Calculations on orthorhombic FeSi2 with r²SCAN yield a Fröhlich effective mass for holes of 0.27 mₑ and an electron Fröhlich mass of 5.7 mₑ.
Calculations on Al4B2CoO10 [P21/c] with r2SCAN+U yield a specific heat at constant volume at 298 K of 0.726 J/g·K.
Calculations on Al2BaS6Si [P1] with r²SCAN yield an average frequency weighted by the Ba partial VDOS of 56 cm⁻¹, an average frequency weighted by the Al partial VDOS of 336 cm⁻¹, an average frequency weighted by the Si partial VDOS of 399 cm⁻¹ and an average frequency weighted by the S partial VDOS of 252 cm⁻¹.
With r²SCAN, we obtain for AlPt2SbZr2 [I-42d] a square of the largest thickness-shear coupling factor k of 0.4 %, a maximum effective transverse piezoelectric coefficient e31,f of 0.23 C/m2 and a maximum piezoelectric energy-harvesting figure of merit (FOM) of 0.3 GPa.